DFT results

Mn2IrAu (P4/mmm), (110) surface, 4.0 Å film | DFT-PBEsol (remark: not the ground state) | density of states within about 0.2 eV of the Fermi energy 0.927 states/eV per atom | spin polarization P close to the Fermi level 27.90 % | largest local magnetic moment (spin contribution) 3.780 μ_B
Hf, (10-10) film, about 11 Å thick | r2SCAN+rVV10 | density of states within about 0.2 eV of the Fermi energy 1.290 states/eV per atom